Computed values

1. bare copper(111), reaction Mo(MeCp)(CO)2(NO) → C8H6MoNO3* + H* (by C-H scission; Mo(MeCp)(CO)2(NO) = dicarbonyl(methylcyclopentadienyl)(nitrosyl)molybdenum), slab cell with a surface area of 0.88 nm²: optB88-vdW//r²SCAN+rVV10 (remark: not checked against measurements) reaction energy (from the separated reactants to the adsorbed products) -0.34 eV
2. aqueous reaction with reactants HCl and GaCl2(SbH2)(H2O) and products GaCl3(H2O) and SbH3, undissociated species, c = 1 mol/L, pure H2O as implicit solvent only: r²SCAN-D4/SMD//B3LYP-D4 (remark: checked against only a few measurements) Gibbs energy of reaction at 25 °C -49.1 kJ/mol
3. NO adlayer on the Sc/Si-terminated ScSi(010) surface (c < a < b), lateral cell area: 1.16 nm²: rev-vdW-DF2 (remark: not checked against measurements; the surface itself rearranges; the program warned about an electronic state) mean adsorption energy per adsorbate (negative if bound) (3.4 per nm²) -3.44 eV
4. CH3CCH on the (0001) surface of cobalt: detailed balance with unit sticking on RPBE//rev-vdW-DF2 (remark: the same calculation in rev-vdW-DF2 missed its lab check on binding energies) log10 of the desorption rate constant in s⁻¹ (200 °C) -0.9, log10 of the desorption rate constant in s⁻¹ (300 °C) 2.3, log10 of the desorption rate constant in s⁻¹ (400 °C) 4.5
5. gaseous isopropanol (iPrOH), O atom (bonded to H and C), isolated molecule: HSE06 ΔSCF on r²SCAN+rVV10 geometries core-level O 1s binding energy (from the vacuum level, calibrated to one measured line) 538.49 eV, core-level O 1s binding-energy shift (relative to O bonded to 2 H in gaseous H2O) -1.41 eV
6. amorphous gallium-zinc oxide (1:1 Ga:Zn), O atom (bonded to 2 Ga and 1 Zn at 1.82 to 1.98 Å) (the lower in coupling of 2 such), quenched, defect-free, sample ID 2: LAK on r²SCAN geometries (remark: such values missed their lab check; a learned potential made the glass) quadrupole coupling C_Q of ¹⁷O 4.17 MHz
7. clean Ge(001)-(2×1), reaction AsH3(g) → AsH2* + H* (dissociative adsorption; AsH2 goes to the Ge atom and H to the Sn atom) at the two atoms of one dimer (bare Ge and bare Sn), lateral cell area of 2.56 nm²: r²SCAN+rVV10 As-Ge distance at the transition state (a bond that the reaction forms) 2.47 Å, H-Sn distance at the transition state (a bond that the reaction forms) 2.10 Å, As-H distance at the transition state (a bond that the reaction breaks) 1.76 Å, lower bound on the transition state's imaginary frequency 806 cm-1
8. gaseous (ethyldimethylamine)trihydridoaluminium (AlH3(NEtMe2)), C atom (bonded to 3 H and N; one of 2 alike), isolated molecule: HSE06 ΔSCF on r²SCAN+rVV10 geometries (remark: its lab check passed, but lacked some of these elements) core-level C 1s binding energy (from the vacuum level, calibrated to one measured line) 292.00 eV, core-level C 1s binding-energy shift (relative to C bonded to 4 H in gaseous CH4) 1.16 eV